DFT results

SrIrH7 [P21/m, #11]; r²SCAN+rVV10; net magnetization: 0.00 μ_B/atom
SbAs4 [R-3m, #166]; rev-vdW-DF2; net magnetization: 0.00 μ_B/atom
Zr3Nb2Si3C [P63/mcm]; r2SCAN; net magnetization: 0.00 μ_B/atom
LuNiBN [P4/nmm]; r2SCAN; net magnetization: 0.00 μ_B/atom
TlSbO3 [Fd-3m, #227]; r²SCAN+rVV10; net magnetization: 0.00 μ_B/atom
SrYSb [I4/mmm, #139]; r²SCAN+rVV10 (remark: the magnetic order is undecided); net magnetization: 0.25 μ_B/atom
YTiSi3 [P63/mmc]; r2SCAN; net magnetization: 0.00 μ_B/atom
KAg2Sb [P21/m]; PBEsol; net magnetization: 0.00 μ_B/atom
Ca2C6Te [P-3m1, #164]; PBE; net magnetization: 0.00 μ_B/atom
Lu5PtTe4 [R-3m, #166]; r²SCAN+rVV10; net magnetization: 0.00 μ_B/atom
Ca3Co4Si4 [I-43m, #217]; r2SCAN; net magnetization: 0.00 μ_B/atom
BaMgTa2O6 [Fm-3m]; PBEsol; net magnetization: 0.00 μ_B/atom
ThAu2Si2 [I4/mmm]; r²SCAN+rVV10; net magnetization: 0.00 μ_B/atom
Sr3(CN2)F4 [Cmmm]; r2SCAN; net magnetization: 0.00 μ_B/atom
SrGe2OF4 [I4/mmm, #139]; r2SCAN; net magnetization: 0.00 μ_B/atom
Nb3As2Se5 [P42/mnm, #136]; r2SCAN; net magnetization: 0.00 μ_B/atom
Ti2Tl2C [P-3m1]; r2SCAN; net magnetization: 0.00 μ_B/atom
NaCuS4 [P2/m, #10]; r2SCAN; net magnetization: 0.00 μ_B/atom
TiSn6F16 [C2/c]; r²SCAN+rVV10; net magnetization: 0.00 μ_B/atom
CaPdSi3 [I4mm, #107]; r2SCAN; net magnetization: 0.00 μ_B/atom
CsCa2V3O10 [P4/mmm]; r2SCAN; net magnetization: 0.00 μ_B/atom
Ca2Ru2Si [Immm, #71]; r2SCAN; net magnetization: 0.00 μ_B/atom
Li3AuN4 [P-3m1]; PBE; net magnetization: 0.00 μ_B/atom
Rb2KSiHS3 [Cm, #8]; LDA; net magnetization: 0.00 μ_B/atom
SrGa2GeO6 [C2/m]; HSE06; net magnetization: 0.00 μ_B/atom
NaLiTe [F-43m]; r²SCAN+rVV10; net magnetization: 0.00 μ_B/atom
CuAuGa8 [Cmmm, #65]; r2SCAN; net magnetization: 0.00 μ_B/atom
Rb2ZrTe2Se [Cmc21, #36]; r2SCAN; net magnetization: 0.00 μ_B/atom
CaPb3S4 [R-3m]; r2SCAN; net magnetization: 0.00 μ_B/atom
Nb5W [P4/mmm, #123]; r2SCAN; net magnetization: 0.00 μ_B/atom
HgPd2Se3 [R-3m]; r²SCAN+rVV10; net magnetization: 0.00 μ_B/atom
Y3NiGa5 [P-62m, #189]; r2SCAN; net magnetization: 0.00 μ_B/atom